Calculated properties

[HSE06 on r2SCAN geometries] a-In–Ga–Zn–O with cation ratio In:Ga:Zn = 1:3:6, Zn atom (bonded to 3 O and 1 H; to 3 O without the defect; 1.75 Å from the defect) at interstitial H (charge -1; as H on metal; nearest metals Zn at 1.7 Å, Zn at 1.7 Å, Zn at 2.9 Å, Ga at 3.0 Å and Zn at 3.3 Å) (remark: such values missed their lab check; a learned potential made the glass; usually not the lowest form at this charge; includes a lasting rearrangement of the glass): ⁶⁷Zn C_Q = 40.9 MHz